Simulation summary

At the TASK on r²SCAN+rVV10 geometries level, a shorted capacitor of polar (Pca21) Hf0.5Zr0.5O2 (001) between O-ended RuO2(100) electrodes (8 cation planes thick, ordered alloy, rutile RuO2 strained to fit the film, abrupt single-domain model, polarization counted from cubic fluorite, with 1/2 O removed and 1/2 N added for each outermost cation at its top interface, polarized toward the top interface) (remark: the same calculation in HSE06 missed its lab check; an electrode reconstructed; the film became distorted at an interface) shows an electron barrier (interface that the polarization points away from) of 4.39 eV, an electron barrier (interface that the polarization points toward) of 2.32 eV, a hole barrier (interface that the polarization points away from) of 0.95 eV and a hole barrier (interface that the polarization points toward) of 3.01 eV.
According to PBEsol ΔSCF on HSE06 geometries, an O atom (bonded to 1 Al at 1.90 Å and 2 Ge at 1.90 to 1.91 Å; 4.2 Å from the defect's centre; 0.6 Å into the amorphous Al2O3 from the interface) at a Ge dangling bond (backed by three Ge) with N in place of the Ge (charge 0; 1.2 Å into the Ge from the interface) in a stack of (001)Ge/Al2O3 structure (remark: atoms' shifts narrowly missed their lab check; one small model of the interface) has a core-level O 1s binding-energy shift (relative to the mean line inside the amorphous Al2O3 without the defect) of 0.46 eV, an initial-state part of the O 1s shift (relative to the mean line inside the amorphous Al2O3 without the defect) of 1.88 eV and a final-state (screening) part of the O 1s shift (relative to the mean line inside the amorphous Al2O3 without the defect) of -1.42 eV.
At the HISS level, a nearest-neighbor v_Al–Sc_Al pair in AlN (net spin 2 μB at charge -1 and 1 μB at charge -2) (remark: from an extrapolated curve; such barriers missed their lab check, and real ones can be far lower) shows a classical capture barrier from the configuration-coordinate curves (electron capture at charge -1) of 2.11 eV and a classical capture barrier from the configuration-coordinate curves (hole capture at charge -2) of 1.28 eV.
At the HSE level, a nearest-neighbor v_O–F_O pair in α-BeO (in its lowest form at each charge) (remark: its two charges lie on unlike sites or axes; not checked against measurements) shows a transition level above the valence band top at a hydrostatic volume change of -1.5% (0/-1) of 7.434 eV, a transition level above the valence band top at a hydrostatic volume change of +1.5% (0/-1) of 7.319 eV, a transition level above the valence band top at +2% biaxial strain in the (001) plane (0/-1) of 7.570 eV, a transition level above the valence band top at -1% strain under uniaxial stress along [100] in the most favourable orientation (0/-1) of 7.379 eV and a transition level above the valence band top at +1% strain under uniaxial stress along [100] in the most favourable orientation (0/-1) of 7.461 eV.
According to HISS, oxygen interstitial close to the amorphous HfO2/amorphous In2O3 interface (1.0 Å into the amorphous In2O3 from interface 1, bonded to 1 Hf + 2 In at charge +2, bonded to 2 Hf + 2 In at charge -2) (remark: one site in one model; a metastable level in HSE06; the defect moves or rebonds away from this site; not converged with the cell's size; the same calculation in HSE06 missed its lab check) has a transition level above valence band of amorphous In2O3 (+1/0) of 1.10 eV.
At the HSE06 on r²SCAN geometries level, an O atom (bonded to 2 Ga and 1 Zn; 4.00 Å from the defect) at interstitial H (charge -1; as H on metal; nearest metals Ga at 1.7 Å, Ga at 1.9 Å, Ga at 2.7 Å, Ga at 3.3 Å and Ga at 3.4 Å) in gallium zinc oxide (amorphous, 5 Ga per 1 Zn) (remark: such values missed their lab check; a learned potential made the glass; usually not the lowest form at this charge) shows a quadrupole coupling C_Q of ¹⁷O of 6.31 MHz.
At the r²SCAN+rVV10 level, the reaction Si-CH3 + HBr → Si-Br + CH4 of one molecule with one Si-CH3 bond in porous methylated silica glass (SiCOH) containing two CH3 groups per three Si (modeled by Si27C18O45H54) (at one 1.84 Å bond picked as typical, with the attacked Si bonded to 3 O and 1 C, and the leaving C to 3 H and 1 Si at angles of 110°, 111° and 112° to the bond, at the transition state) (remark: the glass is a bond-switching model) shows an imaginary wavenumber with the rest of the glass held still of 113 cm-1, a distance from the attacked Si to the leaving C of 2.42 Å, a distance from the attacked Si to the molecule's Br of 2.99 Å, a distance from the molecule's Br to the transferred H of 2.18 Å and a distance from the leaving C to the transferred H of 1.15 Å.
At the PBEsol ΔSCF on r²SCAN+rVV10 geometries level, a surface Hf atom (bonded to 4 F and 4 O; 2.2 Å below the adsorbate-free surface's top heavy atom) beside intact adsorbed MeSH on fluorinated monoclinic HfO2(-111) with a surface F density of 18.3 × 10¹⁴ cm⁻² (coverage 0.76 per nm²) (remark: its lab check passed, but had no case like this; the surface is metastable, as it has a lower form; its calibration, in a metal, may not carry over; a bond of the surface opens; less sure for a transition metal in a compound) shows a core-level Hf 4f7/2 binding energy (from the vacuum level of the adsorbate-free surface, calibrated to one measured line) of 24.23 eV.
According to rev-vdW-DF2, dissociation of adsorbed O2 into 2 adsorbed O atoms on Ir(111) at a Cl precoverage of 7.8 nm⁻² (1.03 nm² cell) (remark: this method missed its lab check on clean surfaces' barriers; the layer rearranges into a higher form than its reference, and a lower one may exist; the search may have missed a lower arrangement of the layer; any barrier to entering the layer is left out) has an energy of the transition state relative to the gas-phase reactant of -0.78 eV.
At the harmonic transition-state theory on RPBE//rev-vdW-DF2 level, the reaction Ni(CH3)Cl* + H* → NiCl* + CH4* on Al-terminated NiAl(100) shows a log10 of the forward rate constant in s⁻¹ (200 °C, per site at unit coverages) of 2.6, a log10 of the forward rate constant in s⁻¹ (300 °C, per site at unit coverages) of 4.5, a log10 of the forward rate constant in s⁻¹ (400 °C, per site at unit coverages) of 5.9 and a log10 of the backward rate constant in s⁻¹ (300 °C, per site at unit coverages) of 3.4.
At the PBE0-D3(BJ)//ωB97X-D3(BJ) level, the metathesis reaction ScBr3 + SiH2I2 → ScBr2I + SiH2BrI in the gas phase (remark: not checked against measurements) shows an activation enthalpy at 298 K (from separated reactants, singlet path) of 3.3 kJ/mol.
According to RPBE on rescaled PBEsol geometries, the ledge along [0001] on the (10-10)-oriented surface of hexagonal Co (P63/mmc) (unreconstructed, one layer high) (remark: the same calculation in r2SCAN+rVV10 missed its lab check) has a ratio of step energies (this one's per length to that of the step along [-12-10]) of 1.12 and a step formation energy per length (extrapolated to an isolated step from terraces 3.7 to 13.5 Å wide) of 119.8 meV/Å.
At the r²SCAN+rVV10 level, a shorted ferroelectric capacitor with P4mm PbZr0.5Ti0.5O3(001) meeting the terminal Rh plane of RhAl(001) at both interfaces (17 cation planes thick, ending in (Zr,Ti)O2, ordered alloy, CsCl-type RhAl strained to fit the film, abrupt single-domain model, planes counted from the interface that the polarization points away from) (remark: not checked against measurements; the electrode is strained by up to 5.2%) shows a density of states at the Fermi level in cation plane 7 of 2e-06 per eV per cation, a density of states at the Fermi level in cation plane 8 of 2.9e-07 per eV per cation, a density of states at the Fermi level in cation plane 9 of 9.3e-07 per eV per cation, a density of states at the Fermi level in cation plane 10 of 2.3e-06 per eV per cation, a density of states at the Fermi level in cation plane 11 of 1.4e-05 per eV per cation and a density of states at the Fermi level in cation plane 12 of 3.9e-05 per eV per cation.
According to harmonic transition-state theory on rev-vdW-DF2, the reaction Ru(acac)3* + H* → Ru(acac)2* + Hacac* on Al/Ru-terminated RuAl(110) (Hacac: acetylacetone (enol), acac: acetylacetonate) (remark: this method missed its lab check on barriers; the path may rise further; the barrier may be far too high, as the path may not begin at the reactant's lowest pose; only an estimate, as no saddle converged) has a log10 of the forward rate constant in s⁻¹ (200 °C, per site at unit coverages) of -11.5, a log10 of the forward rate constant in s⁻¹ (300 °C, per site at unit coverages) of -7.4, a log10 of the forward rate constant in s⁻¹ (400 °C, per site at unit coverages) of -4.6 and a log10 of the backward rate constant in s⁻¹ (300 °C, per site at unit coverages) of -7.4.
At the level of a mean-field microkinetic model on optB88-vdW//rev-vdW-DF2 (worse than guessing on published processes), thermal ALD of Al3Ti on Al-terminated Al3Ti(110) from TiF4, then AlH3(N(CH3)3) (doses: 10 Pa for 2 s then 100 Pa for 10 s, with 5 s purges) (remark: this model missed its lab check; some by-products' volatility is assumed; saturation is unsure, as dense layers rebuild the surface; the cycles deposit an excess of the co-reactant's metal, off the film's composition, with solid AlN favoured; the co-reactant alone keeps depositing its own metal; not yet steady; the outcome rests on a by-product's vapour pressure, which is very unsure) shows a net Al growth per cycle (300 °C) of 10000 atoms/nm² and a net Ti growth per cycle (300 °C) of 3.4 atoms/nm².
According to r²SCAN, an O atom (neighbours Ga at 1.83 Å (which has 4 O), Ga at 1.88 Å (4 O), Ga at 2.02 Å (4 O); H at 2.23 Å; 2.1 Å from the defect) at an O vacancy holding one H (charge +1; as H on metal; the missing O was bonded to 3 Ga; nearest metals Ga at 1.7 Å, Ga at 1.9 Å, Ga at 2.3 Å, Ga at 3.0 Å and Ga at 3.7 Å) in amorphous Ga2O3 (remark: such values missed their lab check; a learned potential made the glass) has a quadrupole coupling C_Q of ¹⁷O of 5.14 MHz and a field-gradient asymmetry η of 0.37.
At the r²SCAN on HSE06 geometries level, In_Sn in rutile SnO2 (charge +1, spin 1, about C2v symmetry, nucleus: Sn with 6 O at 2.05 to 2.08 Å, 3.64 Å from the atom with the most spin, mean of 4 alike) shows a net spin on the atom (in its Voronoi cell) of -0.001 electrons.
At the RPBE//r²SCAN+rVV10 level, the etch reaction Ni(s) + 2 CO(g) → Ni(CO)2(g) of bulk nickel (Fm-3m) (remark: not checked against measurements) shows an overall reaction energy per atom removed of -0.22 eV.
At the rev-vdW-DF2 level, TaI adsorbed on aluminum-terminated Al3Ta(110) after deposition of 17.2 at./nm² of aluminum (1.4 nm² cell) (remark: this method missed its lab check on clean surfaces; the surface itself rearranges; an adsorbed state may be short-lived) shows a formation energy (against Ta(s), HI(g) and H2(g)) of -0.16 eV and a change in adsorption energy from the clean surface (positive if weaker) of 0.08 eV.
According to PBEsol (partly with r²SCAN force constants) + T-matrix and Boltzmann transport, Cd_In in bixbyite In2O3 (C2-symmetric In site, charge -1, no free-carrier scattering, 1e20 defects/cm³) (remark: the same calculation in r2SCAN missed its lab check on dopants that give free carriers; the defect's scattering is probably a little low) has a mean phonon-defect scattering rate (0.5 THz) of 0.0050 ns⁻¹, a mean phonon-defect scattering rate (1 THz) of 0.084 ns⁻¹, a mean phonon-defect scattering rate (1.5 THz) of 0.52 ns⁻¹, a mean phonon-defect scattering rate (2 THz) of 2.8 ns⁻¹, a mean phonon-defect scattering rate (3 THz) of 21 ns⁻¹ and a mean phonon-defect scattering rate (4 THz) of 22 ns⁻¹.
According to r²SCAN, O-decorated Σ11 (113)[1-10] STGB of FCC Al (interstitial, 1.08 solute atoms per nm²) has a shortest O-Al distance of 1.86 Å and an expansion normal to the boundary, relative to the clean one of 0.04 Å.
According to ωB97X-D3(BJ), the reactant complex of the gas-phase protolysis Ga(C2H5)2(NH2) + NH3 → Ga(C2H5)(NH2)2 + C2H6 (singlet) has a H-C distance (bond that the reaction forms) of 3.14 Å and a H-C Mayer bond order (bond that the reaction forms) of 0.00.
At the r²SCAN+rVV10 level, the reaction As-As + HF → As-F + H-As of one molecule with one As-As bond in As2Se3 (amorphous) (at one 2.52 Å bond picked as typical, with the attacked As bonded to 2 Se and 1 As, and the leaving As to 2 Se and 1 As at angles of 93° and 106° to the bond) (remark: this method missed its lab check on reaction energies; a learned potential made the glass) shows a reaction energy (from the free gas and the empty glass, negative if favourable) of 0.56 eV.
At the PBEsol ΔSCF on r²SCAN+rVV10 geometries level, a surface Zn atom (bonded to 3 O, and to F of the adsorbate; level with the adsorbate-free surface's top heavy atom; Zn-O 1.93 to 2.08 Å, Zn-adsorbate F 1.94 Å) beside reacted HF (split into F (on Zn) and H (on O)) on bare wurtzite ZnO(10-10) surface (coverage 0.75 per nm²) (remark: its lab check passed, but had no case like this; other products may be lower) shows a core-level Zn 2p3/2 binding-energy shift (relative to the substrate's own line) of 0.73 eV.